reaction Rh(acac)(CO)2* + O* → Rh(acac)(CO)* + CO2* on Rh(100), acac: acetylacetonate by RPBE//rev-vdW-DF2 (remark: this method puts whole depositions too far uphill) => ΔE_rxn (species adsorbed separately) 0.55 eV
bare W(110), reaction Ti(NMe2)3* → Ti(NMe2)2* + NMe2* (further dissociation; following Ti(NMe2)4 → Ti(NMe2)3* + NMe2*; the grafted Ti is bonded to four W of the surface), 1.13 nm² cell by r²SCAN+rVV10 (remark: not checked against measurements) => reaction energy (ΔE_rxn) -0.11 eV
transfer of the acetylacetonate ligand from adsorbed Al(N(CH3)2)2(acac) to the Al/Ru-terminated RuAl(110) surface to leave adsorbed Al(N(CH3)2)2, acac: acetylacetonate by RPBE//rev-vdW-DF2 (remark: this method puts whole depositions too far uphill) => ΔE_rxn (species adsorbed separately) 0.45 eV
the reaction AlFI2* → AlFI* + I* on Al-terminated NiAl(100) by optB88-vdW//rev-vdW-DF2 (remark: this method puts whole depositions too far uphill) => ΔE_rxn (species adsorbed separately) -0.14 eV
reaction Al(iPr-amd)Cl2* → Al(iPr-amd)Cl* + Cl* on Al/Cu-terminated θ-CuAl2(101), iPr-amd: N,N'-diisopropylacetamidinate by RPBE//rev-vdW-DF2 (remark: this method puts whole depositions too far uphill) => ΔE_rxn (species adsorbed separately) -0.36 eV
reaction Hf(NH2)Cp2Cl* → HfCp2(NH)Cl* + H* on Hf/N-terminated HfN(100) by r²SCAN+rVV10//rev-vdW-DF2 (remark: this method puts whole depositions too far uphill) => ΔE_rxn (species adsorbed separately) -0.06 eV
CF3C(O)CO(ads) → CC(CF3)O(ads) + O(ads) on the Ir(100) surface by r²SCAN+rVV10//rev-vdW-DF2 (remark: not checked against measurements) => ΔE_rxn (species adsorbed separately) -0.03 eV
elementary step *N2H4 → 2 *NH2 on Ru(0001) in the presence of 5.9 preadsorbed CH3 species per nm², supercell area of 1.02 nm² by RPBE//rev-vdW-DF2 (remark: not checked against measurements) => ΔE_rxn (species adsorbed separately) -1.75 eV
hydrogenated amorphous silicon-carbon alloy (a-SiC:H) with 42 at.% H (model composition Si40C44H60), reaction Si-Si + HBr → Si-Br + H-Si of one molecule with one Si-Si bond, Si–Si scission at a site chosen as representative, 2.31 Å bond, target Si bound to 1 H, 2 C and 1 Si, leaving-group Si to 2 C and 2 Si at 103°, 113° and 114° to the cleaved bond by rev-vdW-DF2 on r²SCAN+rVV10 geometries (remark: the same calculation in r2SCAN+rVV10 missed its lab check on reaction energies; the glass is a bond-switching model) => reaction energy relative to the gas-phase molecule and the pristine glass (negative = exothermic) 0.92 eV
elementary step MoF6* + B* ⟶ MoF5* + BF* on B-precovered Mo(110) at 23.2 B per nm², supercell area of 1.12 nm² by optB88-vdW//rev-vdW-DF2 (remark: this method puts whole depositions too far uphill; a ligand has nearly left the adsorbed molecule) => ΔE_rxn (species adsorbed separately) -1.53 eV
methyl-terminated OSG (SiCOH) with Me/Si = 1.0 (Si22C22O33H66 cell), reaction Si-CH3 + CH3OH → Si-OCH3 + CH4 of one molecule with one Si-CH3 bond, attack at the Si of one SiO3C1 unit, 1.84 Å bond taken as typical, leaving C attached to 3 H and 1 Si at 110°, 111° and 112° to this bond by PBE0-D3(BJ) on r²SCAN+rVV10 geometries (remark: the same calculation in r2SCAN+rVV10 missed its lab check on reaction energies; the glass is a bond-switching model) => reaction energy (relative to the gas-phase molecule and pristine glass, by-product in the gas phase, negative if exothermic) -1.10 eV
the reaction SiH4* → SiH3* + H* on Si-terminated IrSi(011) (axes b < a < c) precovered with 4.4 PF3 per nm², 1.57 nm² cell by r²SCAN+rVV10//rev-vdW-DF2 (remark: not checked against measurements; an adsorbed state may be short-lived) => ΔE_rxn (species adsorbed separately) -0.93 eV
F-doped silicon oxide (SiOF) with 7 at.% F (amorphous Si36F8O68 model), reaction Si-O + HBr → Si-Br + H-O of one molecule with one Si-O bond, a single typical 1.62 Å bond between the attacked Si (bound to 4 O) and the leaving O (bound to 2 Si, bond angle 142°) by PBE0-D3(BJ) on r²SCAN+rVV10 geometries (remark: the same calculation in r2SCAN+rVV10 missed its lab check on reaction energies; the glass is a bond-switching model) => reaction energy relative to the gas-phase molecule and the pristine glass (negative = exothermic) 1.21 eV
hydroxylated monoclinic HfO2(001) surface bearing 7.6 bridging OH per nm², reaction O-H* + O-SiH3* → (O)2SiH2* + H2 (later ligand exchange; following O-H* + SiH3(NiPr2) → O-SiH3* + HNiPr2; the grafted Si is bonded to one O of the surface), cell area 1.06 nm² by RPBE//r²SCAN+rVV10 (remark: not checked against measurements) => reaction energy to the separated products, at the best site found -0.60 eV
hydroxylated bixbyite In2O3(111), with 3.4 bridging OH per nm², reaction O-H* + In(EtCp) → O-In* + EtCpH (first ligand exchange), 1.78 nm² cell by HSE06-D3(BJ)//r²SCAN+rVV10 (remark: not checked against measurements) => E_rxn (separated products vs. separated reactants) 0.33 eV, reaction energy ΔE, separated reactants → separated products, at the most favorable site found -0.23 eV, energy of the adsorbed products relative to the separated reactants, before desorption -0.56 eV, ΔE_des of the gaseous product 0.89 eV
amorphous SiBCN with 8% H (modelled as Si28B24N54C8H10), reaction Si-C + CH3OH → Si-OCH3 + H-C of one molecule with one Si-C bond, at one 1.81 Å bond picked as typical, with the attacked Si bonded to 2 N and 2 C, and the leaving C to 2 B and 2 Si at angles of 81°, 104° and 132° to the bond by r²SCAN on r²SCAN+rVV10 geometries (remark: the same calculation in r2SCAN+rVV10 missed its lab check on reaction energies; the glass is a bond-switching model; other bonds change too; this glass's gap and easiest reactions may be those of defects; the attacked bond doesn't fully break) => reaction energy relative to the gas-phase molecule and the pristine glass (negative = exothermic) 2.40 eV